First-principles data

* orthorhombic Cu3InSn3Bi (Pmm2), at 1.5 GPa: r2SCAN meta-GGA maximum distance from Cu to its first-shell neighbors 2.851 Å, volume change -2.594 %